La3AuS6 (space group P-1), (110) surface, 14.2 Å film; HSE06; calculated lowest direct band-gap energy E_dir 1.571 eV
monoclinic ZnCd3S3Se (space group Cm, #8), (010) face, d_slab = 6.1 Å; HISS; calculated lowest direct band-gap energy E_dir 3.422 eV
Cs5AuAs2 (space group R-3m), (11-20) surface, 6.1 Å film; r2SCAN; calculated lowest direct band-gap energy E_dir 0.184 eV
orthorhombic Mo2S3Se (space group Pmc2_1, #26), freestanding sheet, 4 ML; r2SCAN+D3(BJ); calculated lowest direct band-gap energy E_dir 0.610 eV
orthorhombic SiSe (space group Cmc2_1, #36); HSE06+D3 (remark: doubtful); calculated lowest direct band-gap energy E_dir 0.715 eV; directionally averaged hole effective mass (harmonic mean) 0.361 m_e
Sn5S2Se8 (space group C2/m), sheet, 1 layer; HSE06+D3; calculated lowest direct band-gap energy E_dir 1.665 eV
GeSi3 (space group I-42d), (110) surface, 15.5 Å film, hydrogen-capped; HSEsol+SOC; calculated lowest direct band-gap energy E_dir 1.394 eV
TaAlN2 (space group P3m1), (11-20) surface, 4.7 Å film; HSEsol (remark: doubtful); calculated lowest direct band-gap energy E_dir 0.765 eV
orthorhombic TlLi2Cl3 (space group Immm, #71), (010) face, d_slab = 5.1 Å; HSE06; calculated lowest direct band-gap energy E_dir 5.559 eV
RbK5As2 (space group P3m1), (11-20) surface, 11.5 Å film; HSE06; calculated lowest direct band-gap energy E_dir 0.442 eV
tetragonal CuNaC2 (space group P4/mmm, #123), (110) face, d_slab = 15.8 Å; HSE06; calculated lowest direct band-gap energy E_dir 2.421 eV
cubic IrPTe (space group P2_13, #198); HISS; calculated lowest direct band-gap energy E_dir 2.671 eV; directionally averaged hole effective mass (harmonic mean) 0.307 m_e
BaSn2O3 (space group Imma), (001) surface, 15.4 Å film; optPBE-vdW; calculated lowest direct band-gap energy E_dir 1.287 eV
trigonal Th2N2S (space group P-3m1, #164), (11-20) face, d_slab = 15.9 Å; PBEsol; calculated lowest direct band-gap energy E_dir 1.358 eV
monoclinic PbHfCa2O6 (space group P2_1/c, #14), (010) face, d_slab = 5.8 Å; HSE06; calculated lowest direct band-gap energy E_dir 3.356 eV
orthorhombic SnTiS2Se2 (space group Imm2, #44), (110) face, d_slab = 15.3 Å; PBEsol; calculated lowest direct band-gap energy E_dir 0.269 eV